DFT results

Within r2SCAN, Ga on Hf's site next to Ga on Hf's site in HfZrO4 (Pc) (an ordered alloy) (remark: some electrons of Ga_Hf–Ga_Hf(-4) may be the host's own; some electrons of Ga_Hf(-3) may be the host's own; the host may rearrange around Ga_Hf(-3)) is found to have a binding energy (positive if they attract) (Ga_Hf(-3) + Ga_Hf(-1) → Ga_Hf–Ga_Hf(-4)) of 0.11 eV.

Within r2SCAN, a carbon interstitial neighboring interstitial hydrogen in 4H-carborundum (P6<sub>3</sub>mc, hexagonal) is found to have a binding energy (positive if they attract) (C_i(0) + H_i(+1) → C_i–H_i(+1)) of 2.51 eV, a binding energy (positive if they attract) (C_i(+1) + H_i(-1) → C_i–H_i(0)) of 3.08 eV and a binding energy (positive if they attract) (C_i(0) + H_i(-1) → C_i–H_i(-1)) of 1.93 eV.